Ca2Ni2Sn (C2/c) by DFT-r2SCAN => D(EF) with spin-orbit interaction 0.73 per eV per atom
NbSe3 (P2_1/m) by r2SCAN+rVV10 => formation enthalpy -0.8 eV atom⁻¹
V6WFe5 (Immm) by DFT-r2SCAN => net magnetization 0.3 μB per atom
Sr4Pt2Ag (R-3m) by DFT-r2SCAN => volume-specific absorption cross-section σ_abs/V of a small sphere in H₂O (400–700 nm) 28 μm²/μm³, volume-specific absorption cross-section σ_abs/V of a small sphere in H₂O (700–1350 nm) 8.9 μm²/μm³
NaFeP2O7 (P21/c) by r2SCAN+U => second-order elastic constant C11 164 GPa, second-order elastic constant C12 44.0 GPa, second-order elastic constant C13 55.5 GPa, second-order elastic constant C22 105 GPa, second-order elastic constant C23 57.0 GPa, second-order elastic constant C33 162 GPa
NbNiO6Rh (P4_2nm) by r2SCAN+U => bandgap pressure coefficient αP -12.9 meV/GPa, theoretical band gap volume deformation potential 2.52 eV, theoretical V(∂Eg^dir/∂V) 2.12 eV, fractional change in magnetic moment per fractional change in volume 0.76, bulk modulus B 195 GPa
GaMn3Pd4 (I4/mmm) by DFT-r2SCAN => CIE L* 79, CIELAB a* 0.00, b* (CIELAB color) -1, CIE 1976 a,b chroma 1
Au11GeSr (C2/m) by DFT-r2SCAN => reflectivity for light of wavelength 450 nm 51 %, reflectivity for light of wavelength 550 nm 63 %, reflectivity for light of wavelength 633 nm 68 %, reflectivity for light of wavelength 650 nm 69 %
B2Eu3S6 (C2/c) by DFT-r2SCAN => E above hull 0.0 meV per atom, cohesive energy 4.92 eV atom⁻¹, crystal density 4.56 g/cm³
La2O13P4 (C222_1) by DFT-r2SCAN => density of states effective mass for electrons 24 mₑ, effective conduction band density of states (300 K) 3e+21 cm⁻³, energy separation to the next conduction band 0.00 eV, hole mass 5.3 mₑ, density of states effective mass of holes 8.0 mₑ, hole effective density of states (Nv) at 300 K 5.7e+20 cm⁻³
AuSb4 (P21/c) by r2SCAN+rVV10 => volume-specific absorption cross-section σ_abs/V of a small sphere in H₂O (400–700 nm) 12 μm²/μm³, volume-specific absorption cross-section σ_abs/V of a small sphere in H₂O (700–1350 nm) 4.6 μm²/μm³
SrZnCo2F8 (P2/m) by r2SCAN+U => largest magnetic moment from the spin density integrated over an atomic sphere 2.63 μB
cubic Ca2Ge by DFT-r2SCAN => density of states effective mass for electrons 0.96 mₑ, effective conduction band density of states (300 K) 2.4e+19 cm⁻³, energy separation to the next conduction band 1.40 eV, hole mass 2.1 mₑ, density of states effective mass of holes 20 mₑ, hole effective density of states (Nv) at 300 K 2.2e+21 cm⁻³
Sc4SiPSe2 (P2/m) by DFT-r2SCAN => volume-specific absorption cross-section σ_abs/V of a small sphere in H₂O (400–700 nm) 16 μm²/μm³, volume-specific absorption cross-section σ_abs/V of a small sphere in H₂O (700–1350 nm) 6.7 μm²/μm³
O6ReSr2Yb (Fm-3m) by DFT-r2SCAN => minimum rhenium–oxygen bond distance d_min 1.93 Å, minimum ytterbium–oxygen bond distance d_min 2.17 Å, minimum strontium–oxygen bond distance d_min 2.91 Å
BrCl8K2 (P-1) by r2SCAN+rVV10 shifted to the HSE06 gap => n(589 nm) at 45° from the b axis 0.72, principal refractive index at 589 nm (35° from a) 1.37, n(589 nm) at 49° from the b axis 2.49
CoScZn2 (Cmcm) by DFT-r2SCAN => worst-axis resistivity scaling figure of merit ρ0 × λ 22.0 ×10⁻¹⁶ Ω m²
Ge2O6Sn (C2/c) by DFT-r2SCAN => second-order elastic constant C44 41.7 GPa, second-order elastic constant C55 47.7 GPa, second-order elastic constant C66 65.6 GPa, second-order elastic constant C15 1.1 GPa, second-order elastic constant C25 -2.8 GPa, second-order elastic constant C35 -3.0 GPa
AlGa4Pt3Sr2 (P-4m2) by DFT-r2SCAN => plasma frequency ωp 4.86 eV, root-mean-square Fermi velocity 6.21 ×10⁵ m/s, figure of merit ρ0λ 13.2 ×10⁻¹⁶ Ω m², ħω_p,min 2.85 eV, max. plasma freq. 5.60 eV, electrical resistivity times electron mean free path (ρ·λ) for transport along the best axis 10.1 ×10⁻¹⁶ Ω m²
CdSiSr (P6_3/mmc) by DFT-r2SCAN => ε2 at 3 eV excluding the intraband (Drude) term 8.9, ε2 at 5 eV excluding the intraband (Drude) term 6.6
Eu5I3O10Se2 (C2/m) by DFT-HSE06 => theoretical E_gap 0.6 eV
ZnAl2S4 (I-4) by DFT-r2SCAN => bulk modulus B 51.5 GPa
Cd2Cl9Cs3Pu (P-3m1) by r2SCAN+U => net magnetization 0.0 μB per atom
Li5PtO4 (P-1) by DFT-r2SCAN => E above hull 75 meV per atom, cohesive energy 4.14 eV atom⁻¹, crystal density 5.17 g/cm³, E_form (SOC) -1.653 eV atom⁻¹